Computed values

According to DFT-r2SCAN, chlorothionite (K2CuSO4Cl2) has a root mean square displacement (RMSD) of O along the crystallographic a axis at 298 K of 0.147 angstrom, a u_rms(O) along b at 298 K of 0.169 angstrom and a u_rms of O along c at 298 K of 0.147 angstrom. At the r²SCAN+U level, MgFeGaO4 (space group Imma) shows a root mean square displacement (RMSD) of Mg along the crystallographic a axis at 298 K of 0.071 angstrom, a u_rms(Mg) along b at 298 K of 0.069 angstrom, a u_rms of Mg along c at 298 K of 0.069 angstrom, a root mean square displacement (RMSD) of Fe along the crystallographic a axis at 298 K of 0.062 angstrom, a u_rms(Fe) along b at 298 K of 0.068 angstrom and a u_rms of Fe along c at 298 K of 0.066 angstrom. According to r²SCAN+U, CrCaLiF6 (space group P-31c) has a u_rms of F along c at 298 K of 0.117 angstrom and a √⟨u_⊥c²⟩ of F at 298 K of 0.109 angstrom. According to r²SCAN+rVV10, RbCs2As2Cl9 (space group P-3m1) has a u_rms of Cs along c at 298 K of 0.156 angstrom, a √⟨u_⊥c²⟩ of Cs at 298 K of 0.162 angstrom, a u_rms of Rb along c at 298 K of 0.225 angstrom, a √⟨u_⊥c²⟩ of Rb at 298 K of 0.208 angstrom, a u_rms of As along c at 298 K of 0.125 angstrom and a √⟨u_⊥c²⟩ of As at 298 K of 0.131 angstrom.